Within DFT (PBEsol), a platinum dopant on a ruthenium site in cubic Ru₄YLa in F4̄3m, no. 216 (1 in every 16 substituted) is found to have a lattice parameter along the a axis of 7.547 Å, an average distance from the impurity site to the 6 nearest atoms of 2.716 Å and a change in average atomic volume of 0.469 %.

Within r2SCAN meta-GGA, an iron dopant on a gold site in orthorhombic AlAu in Pnma, no. 62 (Fe doping level: 25%) is found to have a lattice parameter along the a axis of 6.068 Å, a b of 3.347 Å, a length of lattice vector c of 6.433 Å, an average distance from the impurity site to the 10 nearest atoms of 2.722 Å and a change in average atomic volume of -5.319 %.

orthorhombic ZrSSe in Cmc2₁, no. 36 was studied in r2SCAN+D3(BJ), where its lattice parameter along the a axis equals 3.729 Å, its b equals 6.457 Å, its length of lattice vector c equals 12.17 Å, its density equals 4.583 g/cm^3, its nearest-neighbor distance averaged over all atoms equals 2.604 Å and its mean bond length at the Zr site for 6-fold coordination equals 2.626 Å.

Within r2SCAN meta-GGA, a nickel dopant on a platinum site in tetragonal ZnPtRhHf in I4̄m2, no. 119 (1 in every 8 substituted) is found to have a lattice parameter along the a axis of 4.134 Å, a length of lattice vector c of 7.215 Å, an average distance from the impurity site to the 12 nearest atoms of 2.766 Å and a change in average atomic volume of -0.836 %.

Within r2SCAN meta-GGA, a thallium dopant on a gallium site in tetragonal Ga₂In₆Sr in P4/mmm, no. 123 (1 in every 8 substituted) is found to have a lattice parameter along the a axis of 4.569 Å, a length of lattice vector c of 11.20 Å, an average distance from the dopant site to its nearest neighbor of 2.739 Å and a change in average atomic volume of 1.638 %.

A fluorine dopant on an oxygen site in trigonal PbMnTeO₆ in P312, no. 149 (F doping level: 5.56%) was studied in HSE06 hybrid DFT (remark: not the ground state), where its lattice parameter along the a axis equals 5.129 Å, its length of lattice vector c equals 5.461 Å, its average distance from the impurity site to the 2 nearest atoms equals 2.172 Å and its change in average atomic volume equals 1.914 %.

monoclinic Ge₄Si₃C₃ in Cm, no. 8 was studied in r2SCAN meta-GGA, where its lattice parameter along the a axis equals 11.05 Å, its b equals 3.407 Å and its length of lattice vector c equals 8.842 Å.

In the lab, SnPbS2 (teallite, Pnma) shows a density of 6.36 g/cm³ (measured on mineral). Within DFT (PBEsol), orthorhombic SnPbS₂ in Pmmn, no. 59 is found to have a lattice parameter along the a axis of 4.099 Å, a b of 5.829 Å, a length of lattice vector c of 8.215 Å, a density of 6.600 g/cm^3, a nearest-neighbor distance averaged over all atoms of 2.872 Å and a shortest interatomic distance of 2.852 Å.

A silicon dopant on a phosphorus site (next to 4 In) in tetragonal GaInP₂ in P4̄m2, no. 115 (1 in every 12 substituted) was studied in r2SCAN meta-GGA, where its lattice parameter along the a axis equals 3.979 Å, its length of lattice vector c equals 17.43 Å and its average distance from the impurity site to the 4 nearest atoms equals 2.557 Å.

trigonal Ta₃Ba₂NaO₉ in P3̄m1, no. 164 was studied in r2SCAN meta-GGA, where its lattice parameter along the a axis equals 5.723 Å and its length of lattice vector c equals 7.011 Å.

A germanium dopant on an arsenic site in hexagonal Ag₂Ba₂AsSb in P6̄m2, no. 187 (1 in every 4 substituted) was studied in r2SCAN meta-GGA, where its lattice parameter along the a axis equals 4.734 Å, its length of lattice vector c equals 9.298 Å, its average distance from the impurity site to the 3 nearest atoms equals 2.661 Å and its change in average atomic volume equals 0.701 %.

Within r2SCAN meta-GGA, orthorhombic ZnHf₃O in Cmcm, no. 63 is found to have a lattice parameter along the a axis of 3.350 Å, a b of 11.06 Å and a length of lattice vector c of 8.734 Å.